Calculated properties

* ScGa$_3$O$_6$ (Cm, no. 8), with the lattice vectors of AlGa$_3$O$_6$: GGA-PBEsol mean distance to the closest neighbouring atom 1.843 angstrom, mean Sc-site bond distance (CN = 6) 2.049 angstrom
* SiGe (P3m1, no. 156), ε$_{biax}$ = +2% in the (10$\bar{1}$0) plane, all other strains zero: GGA-PBEsol mean distance to the closest neighbouring atom 2.417 angstrom, smallest first-neighbour distance of silicon 2.391 angstrom, maximum distance from Si to its first-shell neighbors 2.448 angstrom
* ZrReS2Se2 (P-6m2), on the lattice of WReS2Se2: rev-vdW-DF2 mean distance to the closest neighbouring atom 2.523 angstrom, mean Zr-site bond distance (CN = 6) 2.643 angstrom
* mercury(I) bromide (I4/mmm, no. 139), +1.12% shear deformation between [110] and [001]: r²SCAN+D3(BJ) mean distance to the closest neighbouring atom 2.589 angstrom, smallest first-neighbour distance of bromine 2.589 angstrom, maximum distance from Br to its first-shell neighbors 2.589 angstrom
* VWSSe$_3$ (P3m1, no. 156), with the lattice vectors of NbWSSe$_3$: rev-vdW-DF2 mean distance to the closest neighbouring atom 2.491 angstrom, mean V-site bond distance (CN = 6) 2.453 angstrom
* GeSi$_5$ (P$\bar{1}$, no. 2), with the lattice vectors of SnSi$_5$: LDA mean distance to the closest neighbouring atom 2.402 angstrom, mean Ge-site bond distance (CN = 4) 2.449 angstrom
* Al$_8$C$_3$Si$_3$ (Cm, no. 8), ε$_{biax}$ = +3% in the (001) plane, all other strains zero: GGA-PBEsol mean distance to the closest neighbouring atom 2.148 angstrom, smallest first-neighbour distance of silicon 2.466 angstrom, maximum distance from Si to its first-shell neighbors 3.079 angstrom
* Y$_3$TaO$_7$ (Cmcm, no. 63), with the lattice vectors of Sc$_3$TaO$_7$: GGA-PBEsol mean distance to the closest neighbouring atom 2.035 angstrom, average first-shell bond length around the Y site 2.237 angstrom
* Ru3HgC (Pm-3m), on the lattice of Fe3HgC: GGA-PBE mean distance to the closest neighbouring atom 2.127 angstrom, mean Ru-site bond distance (CN = 2) 1.964 angstrom
* PbSnO2, sheet, +1% biaxial strain in its plane: GGA-PBE mean distance to the closest neighbouring atom 2.301 angstrom, thickness t measured between outermost atomic centres 2.359 angstrom, smallest first-neighbour distance of tin 2.288 angstrom, maximum distance from Sn to its first-shell neighbors 2.288 angstrom
* lithium barium fluoride (Pm$\bar{3}$m, no. 221), +3% shear deformation between [110] and [001]: GGA-PBEsol mean distance to the closest neighbouring atom 2.135 angstrom, smallest first-neighbour distance of fluorine 1.978 angstrom, maximum distance from F to its first-shell neighbors 1.978 angstrom
* Pt$_4$Tl$_2$Bi$_3$Cl$_3$, 2D sheet: r²SCAN mean distance to the closest neighbouring atom 2.650 angstrom, thickness t measured between outermost atomic centres 3.687 angstrom, a 7.504 angstrom, unit-cell parameter b 13.91 angstrom, mean Cl-site bond distance (CN = 3) 2.601 angstrom
* CuAlAsCl (R3m, no. 160), ε$_{biax}$ = +2.4% in the (0001) plane, all other strains zero: GGA-PBEsol mean distance to the closest neighbouring atom 2.333 angstrom, smallest first-neighbour distance of aluminum 2.358 angstrom, maximum distance from Al to its first-shell neighbors 2.437 angstrom
* Ba2ScTaO6 (Fm-3m), on the lattice of Ba2GaTaO6: r²SCAN mean distance to the closest neighbouring atom 2.157 angstrom, mean Sc-site bond distance (CN = 6) 2.065 angstrom
* YbSi (Cmcm), +3% biaxial strain in the (100) plane, other dimensions held: GGA-PBE mean distance to the closest neighbouring atom 2.799 angstrom, smallest first-neighbour distance of ytterbium 3.107 angstrom, maximum distance from Yb to its first-shell neighbors 3.993 angstrom
* MoW2 (Fmmm), on the lattice of TaW2: GGA-PBEsol mean distance to the closest neighbouring atom 2.755 angstrom, mean Mo-site bond distance (CN = 8) 2.762 angstrom